Computed values

compound & system & method & remark & transition-state energy (relative to the separated reactants) [eV] & activation barrier (from the adsorbed state) [eV] \\
\hline
amorphous HfO2 with 6.7 OH per 100 Å² of surface & reaction [C8H11O2Si]* + HfCp(NMe2)3 → NMe2* + [C8H11O2Si]Hf(C5H5)(NMe2)2* (HfCp(NMe2)3 = (cyclopentadienyl)tris(dimethylamido)hafnium) at a full inhibitor layer of trimethoxy(phenyl)silane (bound by SiPh(OMe)3 + H* → SiC8H11O2* + CH4O; 2.5 per nm²), 1.19 nm² cell & r2SCAN+rVV10 & not checked against measurements; from a constrained structure, not a true saddle; one patch of a glass that a learned potential made & 3.14 & 3.94 \\
bare W(110) & reaction [C4H9S]* + HfI4 → I* + [C4H9S]HfI3 at a full inhibitor layer of butanethiol (bound by BuSH → C4H9S* + ½ H2; 6.1 per nm²), 1.48 nm² cell & optB88-vdW//r2SCAN+rVV10 & not checked against measurements; an inhibitor lifts off the surface, over an unknown barrier; from a constrained structure, not a true saddle & 3.40 & 3.98 \\